crystal	space group	case	theory	remark	result
AlInSi<sub>2</sub>S<sub>6</sub>	Cm, no. 8	-	PET-MAD-S 1.6+D3(BJ) (machine-learned potential)	doubtful: the cell and its end members may not have kept one structure	energy of mixing ΔE<sub>mix</sub> (reference states: InSiS<sub>3</sub> and AlSiS<sub>3</sub>, both in space group C2/m) -8.301 meV/atom
Ga2AlP2As	I-4m2	-	PBEsol	-	harmonic mean of the directional hole effective masses 0.216 mₑ; G<sub>H</sub> 47.14 GPa; VRH Young's modulus 118.3 GPa; C<sub>11</sub> 153.0 GPa; C<sub>12</sub> 30.81 GPa
LiYPtPb	F-43m, no. 216	-	PBEsol	-	bulk modulus 94 GPa
ordered Sn<sub>0.25</sub>Si<sub>0.25</sub>Ge<sub>0.5</sub>	Pm, no. 6	-	LDA	-	average DOS within approximately ±0.4 eV of the Fermi level 0.076 states/eV per atom
Cr<sub>5</sub>W	C2/m, no. 12	-	PBEsol	-	mean atomic volume 12.0 Å^3/atom
ordered Ta<sub>0.8</sub>Nb<sub>0.2</sub>W	P4/mmm, no. 123	-	HISS+SOC	-	mean atomic volume 16.7 Å^3/atom
ordered Ba<sub>0.25</sub>Ca<sub>0.75</sub>Se	P4/mmm, no. 123	at 6 GPa	HSE06	-	theoretical min. direct gap 2.575 eV
BeHgS2	R3m	-	TASK	-	theoretical min. direct gap 1.802 eV
GaAl3AsSb3	Amm2	-	rev-vdW-DF2	without LO-TO splitting	highest-frequency Γ mode without LO–TO splitting 337 cm^-1
RhAgCu<sub>4</sub>	P4/mmm, no. 123	-	PET-OMAD-S (machine-learned potential)	-	formation energy from the elements 0.08 eV per atom
La2RhPtGa6	Amm2	-	PET-OMAD-S (machine-learned potential)	-	G<sub>H</sub> 26.42 GPa; VRH Young's modulus 72.12 GPa; highest Gamma-point phonon wavenumber of the calculated cell 250.3 cm^-1; energy of mixing ΔE<sub>mix</sub> (reference states: LaPtGa<sub>3</sub> and LaRhGa<sub>3</sub>, both in space group I4mm) -1.954 meV/atom; Poisson's ratio (Hill) 0.365; polycrystalline P-wave velocity 3.818 km/s
YCu4Zn2	I4/mmm	-	LDA	-	average DOS within approximately ±0.2 eV of the Fermi level 0.469 states/eV per atom
MgCd<sub>2</sub>Zn<sub>4</sub>O<sub>7</sub>	Cm, no. 8	+1% biaxial strain in the (001) plane, other dimensions held	PBEsol	-	theoretical energy band gap 0.53 eV
MgYRh4	F-43m	-	HSE06	-	average DOS within approximately ±0.2 eV of the Fermi level 0.617 states/eV per atom
InGa<sub>5</sub>P<sub>3</sub>Sb<sub>3</sub>	P3m1, no. 156	-2% biaxial strain in the (11-20) plane	r2SCAN	-	ε<sub>⊥</sub> (normal to the (11-20) plane) 1.296 %
Pb<sub>2</sub>SnBr<sub>6</sub>	R-3m, no. 166	at 4 GPa	r2SCAN+rVV10	-	volumetric strain -13.33 %